Simulation summary

| crystal | symmetry | system | functional | theoretical energy band gap [eV] |
|---|---|---|---|---|
| Ba2Zn2O2SeTe | P3m1 | - | PBEsol | 0.99 |
| CrMo4 | R-3m | - | PBEsol+SOC | 0.00 |
| TaNbSi | Fmmm | - | PBEsol+DMFT | 0.00 |
| Eu4SSe2Te | Cmmm | - | WC | 0.00 |
| Ti2Sn3C5 | P3m1 | - | GLLB-SC | 1.59 |
| MoRu3Co2 | P-6m2 | - | HSE06 | 0.00 |
| full-Heusler TaFe2Al | Fm-3m | at 4 GPa | r²SCAN | 0.72 |
| TaNb2CN2 | Amm2 | - | HSE06 | 0.00 |
| NaRbS | P42/mmc | - | evGW0@r2SCAN | 3.40 |
| ZrSnS2Se2 | Pm | at 6 GPa | HSE06+D3(BJ) | 0.00 |
| CsRbLi4BiSb | Pmm2 | at 2 GPa | evGW@r2SCAN | 1.89 |
| InSeO3F | P21/m | - | mBEEF | 3.60 |
| La2ScAg3 | P4/mmm | on the lattice of Ca2ScAg3 | WC | 0.00 |
| Sb5AsP6 | P31m | - | rVV10 | 0.00 |
| ZrPtZn2 | Cmcm | - | HSE06 | 0.00 |
| LaLu2In3 | P4/mmm | - | r²SCAN | 0.00 |